DFT results

MgNiF5 in C2/c, neutral Mg interstitial, 28-atom cell, from the pure elements by r2SCAN+rVV10 (remark: not the ground state; doubtful: it includes the strain energy of another functional's geometry) => formation energy -8.0 eV
CaLa4Te5 in I4/mmm, La_Ca⁰, 50-atom cell, from the pure elements by hybrid DFT (HSE06) (remark: doubtful: it includes the strain energy of another functional's geometry) => formation energy 0.0 eV
Cu7Ge in Fm-3m, Ge_Cu⁰ (next to 12 Cu), 32-atom cell, Ge-rich by DFT (r2SCAN) (remark: doubtful) => formation energy 0.2 eV
Ge4Si in I41/amd, Ge_Si⁰, 50-atom cell, Si-rich by MACE-MPA-0 (machine-learned potential) => formation energy 0.0 eV
Pt3Pd4Au in C2/m, neutral Pd-on-Au antisite, 32-atom cell, from the pure elements by r2SCAN+SOC (remark: doubtful: it includes the strain energy of another functional's geometry) => formation energy 0.1 eV
Sr2Ag4SnGe3 in P-4m2, v_Ag⁰ (site 2 of 3), 30-atom cell, from the pure elements by DFT (PBEsol) => formation energy 1.3 eV
In3BN4 in P-43m, H_i⁰, 64-atom cell, from the pure elements by optB88-vdW (remark: doubtful: it includes the strain energy of another functional's geometry) => formation energy 0.0 eV
Ba3NbTi2O9 in P-3m1, v_Ti⁰, 30-atom cell, from the pure elements by PET-MAD-S 1.6 (machine-learned potential) => formation energy 9.7 eV